r²SCAN+rVV10 gives a monolayer of Al2SSe2 adopting the α-In2Se3 structure, layer sequence Se–Al–S–Al–Se from top to bottom (relaxed from a polar starting structure with the fourfold-coordinated metal at the bottom and the sixfold-coordinated one on top) (remark: not checked against measurements) an Al-S distance for Al with 4 neighbors of 2.17 Å, an Al-Se distance for Al with 4 neighbors of 2.42 Å, an Al-Se distance for Al with 6 neighbors of 2.46 Å and an Al-S distance for Al with 6 neighbors of 2.60 Å.